Calculated properties

## free-standing (111) slab of nonpolar orthorhombic (Pbcn) HfO2 with 5 cation layers, indexed on a 4.9 × 5.7 × 5.2 Å cell, at +3% biaxial strain, bare
r²SCAN+rVV10 results
remark: not checked against measurements; it may have no barrier to the lower form; only metastable
surface stress along the cell's 7.36 Å edge (positive if tensile): 0.74 N/m
surface stress perpendicular to the cell's 7.36 Å edge (positive if tensile): 0.80 N/m
magnitude of the shear surface stress along the cell's 7.36 Å edge: 0.71 N/m

## α-cristobalite SiO2(101) surface with 4.9 single silanol groups/nm², reaction O-WF5* + AcOH → O-WF4(OAc)* + HF (co-reactant's ligand exchange; following O-H* + WF6 → O-WF5* + HF; the grafted W is bonded to one O of the surface), 1.63 nm² cell
r²SCAN+rVV10 results
remark: this method missed its lab check on barriers; a lower path may exist
activation barrier (from the adsorbed state): 1.04 eV
transition-state energy (relative to the separated reactants): 0.07 eV
reverse barrier (from the adsorbed products): 0.46 eV
overall barrier (largest rise from any state to a later one, desorption included): 1.19 eV